DFT results

1. tetragonal Ni2RuGa3 (P4/mmm), 99Ru Mössbauer parameters: r2SCAN meta-GGA isomer shift against Ru metal (Ru) -0.59 mm/s, quadrupole coupling (Ru) 0.21 mm/s, field gradient Vzz (Ru) 2.74 ×10²¹ V/m², field gradient's asymmetry (Ru) 0.00
2. orthorhombic EuRuB4 (Pbam), 99Ru Mössbauer parameters: r2SCAN meta-GGA isomer shift against Ru metal (Ru) -0.20 mm/s, quadrupole coupling (Ru) 0.29 mm/s, field gradient Vzz (Ru) 3.70 ×10²¹ V/m², field gradient's asymmetry (Ru) 0.23
3. monoclinic lithium ruthenate (C2/m), 99Ru Mössbauer parameters: r2SCAN meta-GGA isomer shift against Ru metal (Ru) -0.23 mm/s, quadrupole coupling (Ru) -0.81 mm/s, field gradient Vzz (Ru) -10.5 ×10²¹ V/m², field gradient's asymmetry (Ru) 0.63
4. trigonal Nb3Mn8Ru (P3m1), 99Ru Mössbauer parameters: r2SCAN meta-GGA isomer shift against Ru metal (Ru) -0.22 mm/s, quadrupole coupling (Ru) 0.19 mm/s, field gradient Vzz (Ru) 2.45 ×10²¹ V/m², field gradient's asymmetry (Ru) 0.21